Simulation summary

With PBE0, we obtain for MoSeTe (P3m1) (P3m1 order with 14% unlike pairs) a computed band gap of 1.16 eV.
With PBE+SOC, we obtain for ordered Ge₀.₂₅Si₀.₇₅ (R3m) (-3% biaxial strain in the (0001) plane) a computed band gap of 0.15 eV.
Calculations on WMoS3Se (P3m1) (at 1 GPa) with PBE0@PBE yield a computed band gap of 1.78 eV.
Calculations on ordered Hf₀.₄Ti₀.₆C (R3̄m) (-1% biaxial strain in the (0001) plane) with DFT-PBE yield a computed band gap of 0.00 eV.